YBaB₂O₆ (R3̄)
functional: PBEsol
volume: 14.1 Å³ per atom

In₂ZnAg₃ (P4/mmm), fixed Mg₃ZnIn₂ cell
functional: optB88-vdW
density of states within about 0.2 eV of the Fermi level: 0.334 states/eV per atom

Ti₂BiKO₆ (P4mm)
functional: r²SCAN
lattice constant a: 5.484 Å
density: 5.736 g/cm³
mean distance to the nearest neighbour: 1.987 Å
measured: K0.5Bi0.5TiO3 (alloy, tetragonal, P4mm): density = 5.77 g/cm³ (ceramic, 298 K, X-ray density, powder XRD Rietveld)

LiAlS2 (I-42d)
functional: rVV10
formation energy: -1.44 eV per atom

Pb₃V₂NbMg₆ (C2/m)
functional: PBEsol
remark: without LO-TO splitting
highest zone-center phonon: 290 cm⁻¹

CoIrNb (P6₃/mmc), +3.6% [112̄0] uniaxial strain
functional: HSE06
lowest optical phonon at the zone centre (negative if imaginary): 92.24 cm⁻¹

germanium ditelluride (Pbcn)
functional: PBEsol
formation energy: 0.04 eV per atom

CdPb₂Se₃ (C2/m)
functional: r²SCAN
highest zone-centre vibration of the computed cell: 155.4 cm⁻¹

RhNb (P2/m)
functional: PET-OMat-S (machine-learned potential)
formation energy: -0.38 eV per atom

ordered Ba₀.₅Sr₀.₂₅Ca₀.₂₅Se (Cmmm)
functional: PBEsol
remark: doubtful
electron effective mass: 0.39 electron masses

LuSc₂LaO₆ (P3m1), fixed LaY₂LuO₆ cell
functional: r²SCAN
static dielectric constant: 37.7

RuMoTi₂ (Fm3̄m)
functional: vdW-DF-C09
density of states within about 0.2 eV of the Fermi level: 0.953 states/eV per atom
mean Fermi velocity: 4.819 10⁵ m/s
shear modulus (Hill average): 74.84 GPa
Young's modulus (Hill average): 201.5 GPa
elastic constant C11: 358.0 GPa
elastic constant C12: 149.2 GPa

HfLi₂I₆ (R3̄)
functional: r2SCAN+D3(BJ)
calculated band gap: 2.46 eV

SrIn2P2 (R-3m)
functional: r²SCAN
electron effective mass: 0.10 electron masses

Ti3Ge (Pm-3n)
functional: PET-OMAD-S (machine-learned potential)
remark: without LO-TO splitting
highest zone-center phonon: 283 cm⁻¹

ZrBaSiO₅ (C2/c)
functional: PBEsol
remark: doubtful
hole mass (harmonic mean over directions): 1.536 m_e

NaSc2BiO6 (R3)
functional: revPBE0+SOC
lowest optical phonon at the zone centre (negative if imaginary): 139.3 cm⁻¹

ordered Hg₀.₇₅Zn₀.₂₅Se₀.₂₅Te₀.₇₅ (Pmm2), biaxially strained by +2.4% in the (001) plane, cell otherwise fixed
functional: r2SCAN+D4
energy relative to the unstrained cell: 10.58 meV/atom
mean in-plane stress, positive in tension: 2.100 GPa

RhReZr₂ (P4/mmm)
functional: PBEsol
elastic constant C33: 323.2 GPa
elastic constant C44: 66.62 GPa
Poisson's ratio (Hill average): 0.322
longitudinal speed of sound in a polycrystal: 5.160 km/s
transverse speed of sound in a polycrystal: 2.645 km/s
elastic Debye temperature: 341.3 K

VCu₂AgSe₄ (P4̄2m)
functional: PBEsol+U
volume: 23.5 Å³ per atom

ordered Mg₀.₅Zn₀.₅Te (R3m), +1.5% isotropic strain within the (0001) plane
functional: r²SCAN
lattice constant a: 4.502 Å
lattice constant c: 21.69 Å
density: 4.512 g/cm³
mean distance to the nearest neighbour: 2.702 Å
shortest distance from Zn to its first shell of neighbours: 2.656 Å
longest distance from Zn to its first shell of neighbours: 2.723 Å

Ag₂MgBaTe₂F₂ (P4mm)
functional: r2SCANh
calculated smallest direct gap: 1.270 eV

MoHfS₃Te (P3m1)
functional: HSE06+D3(BJ)
formation energy: -0.99 eV per atom

iron monogermanide (Pm3̄m)
functional: PBEsol
lattice constant a: 2.854 Å
density: 9.179 g/cm³
mean distance to the nearest neighbour: 2.471 Å
mean distance from Ge to its 8 nearest neighbours: 2.471 Å

NaFeO6Br (P312), on the lattice of NaFeO6I
functional: SCAN
magnetic moment: 0.22 μB per atom

Ir₃Mn (Pm3̄m)
functional: LDA
magnetic moment: 0.43 μB per atom

AlZrC₂ (P4/mmm)
functional: PET-OMat-S (machine-learned potential)
lowest optical phonon at the zone centre (negative if imaginary): 184.4 cm⁻¹

SnCuRh₂ (P4/mmm)
functional: PET-OMat-S (machine-learned potential)
bulk modulus: 170 GPa

CuK₄CsO₂Se (P4/mmm), -1.5% [001] uniaxial strain
functional: PBEsol
remark: doubtful
static dielectric constant: 8.8

Ga₂PdAgTi₂ (P6̄m2)
functional: PET-OMAD-S (machine-learned potential)
lowest optical phonon at the zone centre (negative if imaginary): 72.18 cm⁻¹

V₃N₂ (R3̄c)
functional: HSE06
formation energy: -1.12 eV per atom

AlBAsSb (Pmm2)
functional: PBEsol
density of states within about 0.2 eV of the Fermi level: 0.078 states/eV per atom
shear modulus (Hill average): 47.54 GPa
Young's modulus (Hill average): 119.2 GPa
Poisson's ratio (Hill average): 0.254
Vickers hardness (empirical estimate): 7.178 GPa
longitudinal speed of sound in a polycrystal: 5.523 km/s